Computed values

compound; symmetry; functional; computed monolayer band gap [eV]
As2Te2S; R-3m, rhombohedral; HSE06; 1.38
SnV2Br6; C2/m, monoclinic; HSE06; 3.21
YSbBr6; C2; HSE06; 4.08
HgSb2F12; P-1, triclinic; HSE06; 5.38
TiS3; Cmcm, orthorhombic; HSE06; 1.12
BaRuP; P4/nmm, tetragonal; r²SCAN+rVV10; 0.00
TlAuBr6; P-1, triclinic; HSE06; 2.24